Task: estimate the LAK result for ScSn2NbO6 (space group Amm2, #38) (remark: doubtful: it includes the strain energy of another functional's geometry).
Answer: E_f -2.49 eV per atom

Task: estimate the r²SCAN result for TiGeN2O (space group Cc, #9).
Answer: hole effective mass (harmonic mean over directions) 1.928 m_e, ω_max(Γ) of the simulation cell 893.7 1/cm and mixing energy relative to Ge2N2O and Ti2N2O in the Cmc21 structure 32.42 meV/atom

Task: estimate the HSE12s result for TaWCo4 (space group Cmmm, #65) (with the lattice vectors of TaWMo4).
Answer: magnetization M 1.21 Bohr magnetons per atom

Q: What does rVV10 give for InGaS3 (space group Cmc2_1, #36) ((010)-plane biaxial strain: -1.5%) (remark: without LO-TO splitting)?
A: The highest-frequency Γ mode without LO–TO splitting is 371 1/cm.

Q: What does r²SCAN give for AlSc4InN6 (space group P3m1, #156)?
A: The hole effective mass (harmonic mean over directions) is 0.522 m_e.

Q: What does optB86b-vdW give for MoAg2Cu (space group I4/mmm)?
A: The E_f is 0.64 eV per atom.

Task: estimate the SevenNet-0 (machine-learned potential) result for Sr6Ag3AlSn2 (space group C2, #5) (+1% [001] uniaxial strain).
Answer: softest optical mode frequency at q = 0 (negative if unstable) 45.99 1/cm

Task: estimate the r²SCAN result for PtZn2 (space group I4/mmm).
Answer: E_f -0.36 eV per atom

Task: estimate the r²SCAN result for K2CsI2Br (space group Immm, #71).
Answer: static dielectric constant 5.4

Q: What does rSCAN give for AlB4N5 (space group I-4, #82)?
A: The theoretical band-gap energy is 4.54 eV.

Task: estimate the SevenNet-0 (machine-learned potential) result for Rb3K3OTe2 (space group Fmm2, #42).
Answer: E_f -1.04 eV per atom

Q: What does mBJ give for InAl3Sb2As2 (space group Cm)?
A: The theoretical Eg (direct) is 0.588 eV.

Task: estimate the GGA-PBEsol result for CaO2 (calcium peroxide) (space group C2/c, #15) (+2% [010] uniaxial strain).
Answer: theoretical Eg (direct) 3.140 eV

Q: What does GGA-PBEsol give for C15 TaV2 (space group Fd-3m, #227) ((111)-plane biaxial strain: +0.8%) (remark: without LO-TO splitting)?
A: The highest-frequency Γ mode without LO–TO splitting is 369 1/cm.

Task: estimate the LDA result for LiSrCuF6 (space group P312, #149).
Answer: magnetization M 0.22 Bohr magnetons per atom

Task: estimate the GGA-PBEsol result for Sn2SiSe6 (space group R-3, #148).
Answer: theoretical Eg (direct) 0.623 eV